When an In atom (neighbours O at 2.04, 2.14, 2.14, 2.27 and 2.29 Å; nearest metal In at 3.28 Å; 2.6 Å from the defect) at an O vacancy (charge +1; the missing O was bonded to 2 In, 1 Ga and 1 Zn; nearest metals Zn at 1.9 Å, In at 2.2 Å, Ga at 2.4 Å, In at 2.6 Å and Zn at 3.1 Å) in amorphous In-Ga-Zn oxide (In:Ga:Zn = 2:1:2) is calculated with LAK on r2SCAN geometries (remark: not checked against measurements; a learned potential made the glass; it may ionize in a larger cell; the isotropic part lacks core polarization; this form is never the stable one in HSE06), the isotropic hyperfine constant A_iso of ¹¹⁵In is 195 MHz, the weakest principal hyperfine coupling to the indium-115 nucleus is 189 MHz, the intermediate-magnitude principal value of the ¹¹⁵In hyperfine tensor is 190 MHz and the largest-magnitude principal value of the ¹¹⁵In hyperfine tensor is 205 MHz. When tetrakis(tert-butoxo)hafnium adsorbed on a full inhibitor layer of ethanol (bound by EtOH + OH* → C2H5O* + H2O; 5.9 per nm²) on a-HfO₂ with an OH site density of 6.7 sites/nm² (cell footprint 1.19 nm²) is calculated with optB88-vdW//r2SCAN+rVV10 (remark: not checked against measurements; crowded by its periodic images; one patch of a glass that a learned potential made), the molecular adsorption energy (negative if bound) is -1.45 eV. We ran ωB97M-V//ωB97X-D3(BJ) on the gas-phase dissociation Rh(acac) → Rh + acac (acac: acetylacetonato) (remark: not checked against measurements; a ground state's spin is unsure; spin-contaminated; an atom's spin-orbit lowering may be too small) and found that its bond cleavage energy at 0 K is 3.46 eV. We ran PBE0-D3(BJ) on the gas-phase reaction GeCl2(C2H4) → GeCl2 + C2H4 (remark: not checked against measurements; a ligand is only loosely held) and found that its bond strength as the dissociation enthalpy at T = 298 K is 30.2 kJ/mol and its ΔS_rxn at 298 K and 1 bar is 125 J/(mol K).